Compound & Symmetry & System & Theory & Remark & Result \\
\hline
LiRh2Sn & Fm-3m & - & r2SCAN & - & density of electronic states g(E) within roughly 0.2 eV on either side of the Fermi level 0.287 states/eV per atom; average electron speed at the Fermi level 7.725 10⁵ m/s \\
Pt6GeSi2 & P31m & at 8 GPa & MS2 & - & density of electronic states g(E) within roughly 0.2 eV on either side of the Fermi level 0.172 states/eV per atom \\
W5Mo2 & I4/mmm & +2.4% biaxial strain in the (001) plane, other dimensions held & PBEsol & - & density of electronic states g(E) within roughly 0.2 eV on either side of the Fermi level 0.525 states/eV per atom; strain energy per atom 39.91 meV atom⁻¹; mean in-plane stress (negative in compression) 15.95 GPa \\
AgCu3Au2Sn2 & Amm2 & on the lattice of AgCu3Ni2Sn2 & PBE & - & density of electronic states g(E) within roughly 0.2 eV on either side of the Fermi level 0.250 states/eV per atom \\
Hf2Ge & I4/mcm & -1.5% biaxial strain in the (100) plane & PBEsol & - & density of electronic states g(E) within roughly 0.2 eV on either side of the Fermi level 0.369 states/eV per atom; strain energy per atom 8.349 meV atom⁻¹; mean in-plane stress (negative in compression) -4.742 GPa \\
InCu & Pm-3m & - & PW91 & - & density of electronic states g(E) within roughly 0.2 eV on either side of the Fermi level 0.407 states/eV per atom; average electron speed at the Fermi level 11.26 10⁵ m/s \\
NaCl-type cadmium telluride & - & - & PBEsol & - & density of electronic states g(E) within roughly 0.2 eV on either side of the Fermi level 0.437 states/eV per atom; average electron speed at the Fermi level 5.815 10⁵ m/s \\
Ba2TaSnO6 & P4/mmm & - & LDA & doubtful & density of electronic states g(E) within roughly 0.2 eV on either side of the Fermi level 0.066 states/eV per atom \\
vanadium mononitride & P63/mmc & - & LDA & - & density of electronic states g(E) within roughly 0.2 eV on either side of the Fermi level 0.460 states/eV per atom; average electron speed at the Fermi level 2.798 10⁵ m/s; ΔE relative to the B1 phase -87.82 meV atom⁻¹ \\
AuCu3Ge4 & P2/m & +3% uniaxial strain along [100], other dimensions held & LDA & - & density of electronic states g(E) within roughly 0.2 eV on either side of the Fermi level 0.361 states/eV per atom \\
SrCdO2 & P4/mmm & - & PBEsol & doubtful & density of electronic states g(E) within roughly 0.2 eV on either side of the Fermi level 0.013 states/eV per atom \\
PtAl2 & I4/mmm & -1% biaxial strain in the (001) plane & PW91 & - & density of electronic states g(E) within roughly 0.2 eV on either side of the Fermi level 0.233 states/eV per atom; average electron speed at the Fermi level 9.901 10⁵ m/s; strain energy per atom 2.813 meV atom⁻¹; mean in-plane stress (negative in compression) -3.004 GPa \\
Ta5Nb & P2/m & +1.5% biaxial strain in the (001) plane, other dimensions held & PBE & - & density of electronic states g(E) within roughly 0.2 eV on either side of the Fermi level 1.362 states/eV per atom \\
HfCoGe2Si2 & R3m & -1% biaxial strain in the (11-20) plane & AM05 & - & density of electronic states g(E) within roughly 0.2 eV on either side of the Fermi level 0.266 states/eV per atom; strain energy per atom 2.484 meV atom⁻¹; mean in-plane stress (negative in compression) -2.532 GPa \\
ZrTi2N3 & Immm & +1% biaxial strain in the (010) plane & PBE & - & density of electronic states g(E) within roughly 0.2 eV on either side of the Fermi level 0.433 states/eV per atom; strain energy per atom 3.613 meV atom⁻¹; mean in-plane stress (negative in compression) 5.437 GPa \\
MoRu & P-6m2 & +1% uniaxial strain along [11-20] & LDA & - & density of electronic states g(E) within roughly 0.2 eV on either side of the Fermi level 0.916 states/eV per atom; average electron speed at the Fermi level 5.016 10⁵ m/s \\